DFT results

| crystal | system | method | remark | result |
|---|---|---|---|---|
| SiMe3(NMe2) adsorbed on amorphous SiO2 with 4.1 Si-CH3 per nm² | not dissociated, surface concentration 0.69E14 cm-2 | r²SCAN+rVV10 | one small patch, and a learned potential made the glass | closest-contact distance between adsorbate N and surface H atoms not bonded to each other 2.47 Å |
| NH2 adsorbed on 4H-SiC(0001), with one H on each top Si atom | coverage 1.02 per nm², intact | r²SCAN+rVV10 | at best metastable, as a reacted form is lower in r2SCAN+rVV10 | closest-contact distance between adsorbate N and surface H atoms not bonded to each other 2.33 Å; largest change in N-H bond length on adsorption 0.001 Å |
| 1,3-dimethylimidazol-2-ylidene adsorbed on diamond(100)-(2×1), with one H on each dimer atom | coverage 0.99 per nm², intact | r²SCAN+rVV10 | - | closest-contact distance between adsorbate N and surface H atoms not bonded to each other 2.65 Å |
| N2O adsorbed on H-terminated Si(111), with one H on each top Si atom | not dissociated, surface concentration 0.87E14 cm-2 | r²SCAN+rVV10 | at best metastable, as a reacted form is lower in r2SCAN+rVV10 | closest-contact distance between adsorbate N and surface H atoms not bonded to each other 2.75 Å; largest change in N-O bond length on adsorption 0.001 Å; largest Δd(N-N) on adsorption 0.000 Å |
| SiMe3(NHSiMe3) adsorbed on amorphous Si3N4 with 4.3 NH2 and 4.3 NH per nm² | coverage 0.86 per nm², intact | r²SCAN+rVV10 | one small patch, and a learned potential made the glass; the surface is metastable, as it has a lower form | closest-contact distance between adsorbate N and surface H atoms not bonded to each other 2.43 Å |
| N2O adsorbed on θ-TaN(0001) whose next N layer is fully replaced by NH | not dissociated, surface concentration 1.12E14 cm-2 | r²SCAN+rVV10 | an idealized termination; at best metastable, as a reacted form is lower in r2SCAN+rVV10 | closest-contact distance between adsorbate N and surface H atoms not bonded to each other 2.44 Å; largest change in N-O bond length on adsorption 0.001 Å; largest Δd(N-N) on adsorption 0.000 Å |